DFT results

Formula  System  Theory  Remark  Result
dissociation of adsorbed SiClF2 into SiF2* and Cl* on Si-terminated t-WSi2(112) (tetragonal)  -  optB88-vdW//rev-vdW-DF2  the same calculation in rev-vdW-DF2 missed its lab check; the saddle has no imaginary mode on a rigid slab; the surface itself rearranges  E_a from the adsorbed reactant 0.27 eV
bare W(110) slab  tetrakis(dimethylamido)hafnium adsorbed on a full inhibitor layer of trimethylamine (bound by NMe3 → C3H8N* + ½ H2; 3.4 per nm²), A = 1.48 nm², P = 10 Pa  transition-state theory on r2SCAN+rVV10  not checked against measurements; with estimated vibrations  log10(equilibrium coverage) of the molecularly adsorbed species at 250 °C, as a fraction of sites and with reactions neglected -8.8